Formula & Space group & Theory & Result & experiment \\
\hline
Mn2Fe3Al3 & No. 139 & r²SCAN & D_calc 5.84 g cm⁻³; energy above the convex hull of competing phases 55 meV per atom; cohesive energy 4.10 eV/atom; N(E_F) 0.49 per eV per atom & - \\
BiCdSbO6 & No. 149 & r2SCAN+rVV10 & D_calc 7.48 g cm⁻³; energy above the convex hull of competing phases 75 meV per atom; cohesive energy 3.95 eV/atom & - \\
IrTeI & No. 156 & rev-vdW-DF2 & D_calc 9.00 g cm⁻³ & - \\
MoSi2 & No. 22 & GGA-PBE & D_calc 6.21 g cm⁻³; energy above the convex hull of competing phases 24 meV per atom; cohesive energy 5.61 eV/atom & MoSi2 (I4/mmm): density = 6.2 g/cm³ (ceramic, true density) \\
LiSiBO4 & I-4 & r²SCAN & D_calc 2.77 g cm⁻³; energy above the convex hull of competing phases -8 meV per atom; cohesive energy 6.17 eV/atom & - \\
LiSr2GaGe2 & No. 69 & r²SCAN & D_calc 4.35 g cm⁻³; energy above the convex hull of competing phases 52 meV per atom; cohesive energy 3.21 eV/atom; N(E_F) 0.38 per eV per atom & - \\
KBiFe2O5 & No. 60 & r2SCAN+rVV10 & D_calc 5.50 g cm⁻³; energy above the convex hull of competing phases -10 meV per atom; cohesive energy 4.75 eV/atom & - \\
Sc2TcO5 & No. 15 & r²SCAN & D_calc 4.72 g cm⁻³; energy above the convex hull of competing phases 33 meV per atom; cohesive energy 6.57 eV/atom & - \\